LaGdO2 (space group R-3m, rhombohedral) (temperature: 300) was studied in Boltzmann equation in PET-OMat, on a structure that the potential relaxed and DFT didn't (remark: without scattering by electrons or spins; metallic, and in good metals electrons carry most of the heat; the lattice part leaves out scattering by electrons, so may be too high), where its κL along b at 300 K (BTE, MLIP) equals 19.07 W m-1 K-1 and its lattice thermal conductivity along [001] at 300 K obtained by solving the BTE with MLIP force constants equals 13.21 W m-1 K-1. Within Boltzmann equation in PET-OMat, on a structure that the potential relaxed and DFT didn't, Mn2TiO6 (space group P-31m, trigonal) (temperature: 300) (remark: without scattering by spins) is found to have a κL along b at 300 K (BTE, MLIP) of 9.89 W m-1 K-1 and a lattice thermal conductivity along [001] at 300 K obtained by solving the BTE with MLIP force constants of 7.72 W m-1 K-1. Mn7(PO4)6 (space group P-1, triclinic) (temperature: 300) was studied in Boltzmann equation in PET-OMat, on a structure that the potential relaxed and DFT didn't (remark: without scattering by spins), where its κL along b at 300 K (BTE, MLIP) equals 0.99 W m-1 K-1 and its lattice thermal conductivity along [001] at 300 K obtained by solving the BTE with MLIP force constants equals 0.93 W m-1 K-1. Sm2CoMnO6 (space group P21/c) (temperature: 300) was studied in Boltzmann equation in PET-OMat, on a structure that the potential relaxed and DFT didn't (remark: without scattering by spins), where its κL along b at 300 K (BTE, MLIP) equals 4.35 W m-1 K-1 and its lattice thermal conductivity along [001] at 300 K obtained by solving the BTE with MLIP force constants equals 4.90 W m-1 K-1. Within Boltzmann equation in PET-OMat, on a structure that the potential relaxed and DFT didn't, CuCo2(PO4)2 (space group P-1, triclinic) (temperature: 300) (remark: without scattering by spins) is found to have a κL along b at 300 K (BTE, MLIP) of 7.03 W m-1 K-1 and a lattice thermal conductivity along [001] at 300 K obtained by solving the BTE with MLIP force constants of 4.91 W m-1 K-1. Within Boltzmann equation in PET-OMat, on a structure that the potential relaxed and DFT didn't, nickel germanate (space group Fd-3m, cubic) (temperature: 300) (remark: without scattering by spins) is found to have a κL along b at 300 K (BTE, MLIP) of 28.22 W m-1 K-1 and a lattice thermal conductivity along [001] at 300 K obtained by solving the BTE with MLIP force constants of 28.22 W m-1 K-1. CoPt3O6 (space group Cmmm, orthorhombic) (temperature: 300) was studied in Boltzmann equation in PET-OMat, on a structure that the potential relaxed and DFT didn't (remark: without scattering by spins), where its κL along b at 300 K (BTE, MLIP) equals 23.51 W m-1 K-1 and its lattice thermal conductivity along [001] at 300 K obtained by solving the BTE with MLIP force constants equals 44.08 W m-1 K-1.